{"compound": "monoclinic potassium hexafluoroarsenate", "space_group": "C2/m", "system": "(001) facet, 16.8 Å thick layer", "method": "HSE06", "surface energy [J/m^2]": 0.0}
{"compound": "orthorhombic LaFe₂AlO₆", "space_group": "Imm2", "system": "(100) facet, 11.1 Å thick layer", "method": "PBEsol", "remark": "doubtful", "surface energy [J/m^2]": 1.0}
{"compound": "Rb2SbF5", "space_group": "Cmcm", "system": "(001) surface, 10.2 Å film", "method": "SevenNet-l3i5 (machine-learned potential)", "surface energy [J/m^2]": 0.3}
{"compound": "monoclinic Sc₃TeSe", "space_group": "P2₁/m", "system": "(010) facet, 3.9 Å thick layer", "method": "HSE06", "remark": "doubtful: it includes the strain energy of another functional's geometry", "surface energy [J/m^2]": 0.8}
{"compound": "orthorhombic Pd₆AuIn₅", "space_group": "Immm", "system": "(001) facet, 13.6 Å thick layer", "method": "PET-MAD-S 1.6 (machine-learned potential)", "surface energy [J/m^2]": 1.0}
{"compound": "Co4Pd3", "space_group": "Immm", "system": "(010) surface, 8.8 Å film", "method": "MEAM (force field)", "surface energy [J/m^2]": 2.0}
{"compound": "monoclinic Pb₄SnSe₅", "space_group": "C2/m", "system": "(100) facet, 12.4 Å thick layer", "method": "N12", "remark": "doubtful: it includes the strain energy of another functional's geometry", "surface energy [J/m^2]": 0.3}
{"compound": "monoclinic Pt₂Ni₅Ga₂", "space_group": "C2/m", "system": "(110) facet, 6.8 Å thick layer", "method": "HSE06", "remark": "doubtful: it includes the strain energy of another functional's geometry", "surface energy [J/m^2]": 2.1}
{"compound": "CsCl-type CaHg", "space_group": "Pm3̄m", "system": "(110) facet, 7.9 Å thick layer", "method": "rev-vdW-DF2", "surface energy [J/m^2]": 0.7}
{"compound": "tetragonal Ta₅Ru", "space_group": "P4/mmm", "system": "(110) facet, 11.3 Å thick layer", "method": "MS-PBEl", "remark": "doubtful: it includes the strain energy of another functional's geometry", "surface energy [J/m^2]": 2.7}
{"compound": "orthorhombic MgCdS₂", "space_group": "Pna2₁", "system": "(100) facet, 7.1 Å thick layer", "method": "SCAN", "remark": "doubtful: it includes the strain energy of another functional's geometry", "surface energy [J/m^2]": 0.5}
{"compound": "monoclinic BaPdO₃", "space_group": "C2/m", "system": "(100) facet, 4.9 Å thick layer", "method": "PBEsol", "surface energy [J/m^2]": 0.5}